titanium carbide (TiC) (Fm-3m, No. 225), interstitial Ar diffusion, at rest Ar takes a site of C and pushes that atom out; r²SCAN+rVV10 on rescaled r²SCAN geometries (remark: not checked against measurements; the lowest interstitial has a host atom off its site, which may take a high barrier to reach; the small cell strains the saddle, raising its energy; a lower path may have been missed); activation barrier for 3D migration neglecting zero-point vibrational energy: 5.70 eV; migration energy E$_{m}$ for three-dimensional diffusion including r2SCAN ZPE: 5.70 eV
tantalum disilicide (TaSi$_{2}$) (P6$_{2}$22, No. 180), interstitial S diffusion, at rest S takes a site of Si and pushes that atom out; r²SCAN+rVV10 on rescaled r²SCAN geometries (remark: not checked against measurements; reaching this path from the most stable site may cost more); activation barrier for 3D migration neglecting zero-point vibrational energy: 0.81 eV; migration energy E$_{m}$ for three-dimensional diffusion including r2SCAN ZPE: 0.80 eV
molybdenum disilicide (MoSi$_{2}$) (I4/mmm, No. 139), interstitial O diffusion; RPBE on rescaled r²SCAN geometries (remark: not checked against measurements); activation barrier for 3D migration neglecting zero-point vibrational energy: 0.98 eV; migration energy E$_{m}$ for three-dimensional diffusion including r2SCAN ZPE: 0.95 eV
AlOs (Pm-3m, No. 221), interstitial I diffusion, at rest I takes a site of Al and pushes that atom out; DFT (r2SCAN) (remark: not checked against measurements; the lowest interstitial has a host atom off its site, which may take a high barrier to reach; the small cell strains the interstitial, raising its energy; the small cell strains the saddle, raising its energy; reaching this path from the most stable site may cost more); activation barrier for 3D migration neglecting zero-point vibrational energy: 1.18 eV; E$_{m}$ (3D diffusion, with ZPE): 1.18 eV
Ni2Al3 (P-3m1), F migration by the interstitial mechanism; DFT (r2SCAN) (remark: not checked against measurements; one hop wasn't confirmed by a DFT saddle, so a barrier may be higher; reaching this path from the most stable site may cost more); activation barrier for 3D migration neglecting zero-point vibrational energy: 3.50 eV; E$_{m}$ (3D diffusion, with ZPE): 3.49 eV
TiRu (Pm-3m, No. 221), interstitial C diffusion; PBEsol on rescaled r²SCAN geometries (remark: not checked against measurements); activation barrier for 3D migration neglecting zero-point vibrational energy: 1.78 eV; migration energy E$_{m}$ for three-dimensional diffusion including r2SCAN ZPE: 1.75 eV
MoP (P-6m2), B migration by the interstitial mechanism; DFT (r2SCAN) (remark: not checked against measurements); activation barrier for 3D migration neglecting zero-point vibrational energy: 1.62 eV; E$_{m}$ (3D diffusion, with ZPE): 1.64 eV
niobium trialuminide (NbAl$_{3}$) (I4/mmm, No. 139), interstitial Cl diffusion; r²SCAN+rVV10 on rescaled r²SCAN geometries (remark: not checked against measurements); activation barrier for 3D migration neglecting zero-point vibrational energy: 1.13 eV; migration energy E$_{m}$ for three-dimensional diffusion including r2SCAN ZPE: 1.12 eV
AlTa$_{2}$C (P6$_{3}$/mmc, No. 194), interstitial Cl diffusion; r²SCAN+rVV10 on rescaled r²SCAN geometries (remark: not checked against measurements); activation barrier for 3D migration neglecting zero-point vibrational energy: 6.56 eV; migration energy E$_{m}$ for three-dimensional diffusion including r2SCAN ZPE: 6.56 eV